Al2O3 (amorphous, 7.2 surface F per nm²), surface O atom (bonded to 3 Al; 2.1 Å below the surface's top heavy atom; one of 7 alike) by r2SCAN+rVV10 (remark: one small patch, and a learned potential made the glass; the surface is metastable, as it has a lower form) -> shortest O–Al bond length 1.82 Å, longest O-Al bond distance 1.89 Å